Simulation summary

single In atom on freestanding 1H-WSe₂ monolayer with two adjacent Se column vacancies (four Se atoms missing)
functional: HSE06+rVV10 on r2SCAN+rVV10 geometries
remark: not checked against measurements; the highest hop lies on one face, not in the crossing; leaving the opening costs more
barrier to pass through the sheet from where it lands: 1.01 eV

Al on free-standing pristine 1L h-BN under +6% biaxial strain (tensile)
functional: RPBE on r2SCAN+rVV10 geometries
remark: not checked against measurements
barrier to pass through the sheet from where it lands: 2.94 eV